DFT results

formula & system & functional & remark & lowest removal energy found among the sites, with any ligands supplied by the surface [eV] \\
\hline
initially bare W(110), after adsorbing 1.2 H per nm² & removal of one surface atom as W(g), 0.85 nm² cell & RPBE//r2SCAN+rVV10 & not checked against measurements; an upper bound & 9.29 \\
Si0.5Ge0.5(100)-(2×1), with one Cl on each dimer atom, after adsorbing 1.6 O per nm² & removal of one surface atom as SiCl(g), 1.23 nm² cell & RPBE//r2SCAN+rVV10 & not checked against measurements; a rebuilt layer, which a real surface needn't reach; an upper bound; one random arrangement of the alloy & 5.70 \\
rearranged OH-bearing amorphous Ta$_{2}$O$_{5}$ surface at an adsorbed HF coverage of 3.1 nm⁻² & removal of one surface atom as H2O(g), cell area 1.27 nm² & r2SCAN+rVV10 & not checked against measurements; an upper bound; one patch of a glass that a learned potential made & 1.05 \\
H-covered Si(100) at 8.5 H atoms/nm², starting from the clean p(2×2) buckled-dimer surface & removal of one surface atom as SiH4(g), cell area 1.18 nm² & r2SCAN+rVV10 & not checked against measurements; a rebuilt layer, which a real surface needn't reach; an upper bound & 4.42 \\
Ni(111) slab, initially bare, with S surface coverage of 1.6 atoms per square nanometre & removal of one surface atom as Ni(g), cell area 0.62 nm² & r2SCAN+rVV10 & not checked against measurements; an upper bound; its electronic state is in doubt & 5.87 \\
Cu(110) slab, initially bare, with Cl surface coverage of 1.4 atoms per square nanometre & removal of one surface atom as CuCl(g), cell area 0.72 nm² & r2SCAN+rVV10 & not checked against measurements; an upper bound & 4.43 \\
F-terminated α-cristobalite SiO$_{2}$(101) surface (4.9 F/nm²) after adsorption of 3.7 HF molecules per nm² & removal of one surface atom as SiF4(g), cell area 1.63 nm² & RPBE//r2SCAN+rVV10 & not checked against measurements; a rebuilt layer, which a real surface needn't reach; an upper bound & 1.31 \\
O-covered Ge(100) at 6.3 O atoms/nm², starting from the clean p(2×2) buckled-dimer surface & removal of one surface atom as GeO(g), cell area 1.28 nm² & r2SCAN+rVV10 & not checked against measurements; a rebuilt layer, which a real surface needn't reach; an upper bound & 3.20 \\